Calculated properties

| Crystal | Case | Functional | Remark | Core-level Hf 4f7/2 binding-energy shift (relative to the substrate's own line) [eV] |
|---|---|---|---|---|
| hydroxylated m-HfO₂(1̄11) surface with terminal OH, bridging OH and H₂O coverages of 2.3, 2.3 and 2.3 nm⁻² | surface Hf atom (bonded to 6 O, and to 2 F of the adsorbate; 1.6 Å below the adsorbate-free surface's top heavy atom) beside reacted F2 (split into 2 × F (on Hf)), coverage 0.76 per nm² | PBEsol ΔSCF on r2SCAN+rVV10 geometries | its lab check passed, but had no case like this; other products may be lower; less sure for a transition metal in a compound | 0.25 |